Computed values

PBEsol ΔSCF on r²SCAN+rVV10 geometries gives a C atom (in C4H10Ga; bonded to 2 H, C and Ga; one of 2 alike) of the adsorbed product of the step GaEt3 → GaEt2* + Et* on bare monoclinic HfO2(-111) (coverage 0.76 per nm²) (remark: not checked against measurements; the product may have lower forms) a core-level C 1s binding-energy shift (relative to C bonded to 2 H, C and Ga in gaseous GaEt3) of -0.49 eV. PBEsol ΔSCF on r²SCAN+rVV10 geometries predicts that a C atom (in C7H9Mn; bonded to 3 C and Mn) of the adsorbed product of the step O-H* + Mn(EtCp)2 → O-Mn(EtCp)* + EtCpH on (101)-oriented α-cristobalite SiO$_2$ with a single-silanol surface concentration of 4.9 × 10¹⁴ cm⁻² (adsorbate coverage of 0.61 per nm²) (remark: not checked against measurements; the free molecule's spin state is unsure; the product may have lower forms) has a core-level C 1s binding-energy shift (relative to C bonded to 4 H in gaseous CH4) of -1.13 eV.